Calculated properties

At the r2SCAN meta-GGA level, the (110) surface of AgMgVO4 (Pnma) (ending in O over O, from the bulk band edges) shows a CBM depth below vacuum of 4.41 eV.
According to r2SCAN meta-GGA, a hexagonal H3Pu(10-11) slab (P6_3/mmc) (top layer H, then 2 H, from the bulk band edges) has a CBM depth below vacuum of 3.79 eV.
According to r2SCAN meta-GGA, a monoclinic O6PSrV(001) slab (P2_1/c) (top layer O, then Sr, from the bulk band edges) has a CBM depth below vacuum of 4.83 eV.
According to r2SCAN meta-GGA, an orthorhombic B3BeNaO6(010) slab (Pna2_1) (top layer O, then Be, from the bulk band edges) has a CBM depth below vacuum of 1.59 eV.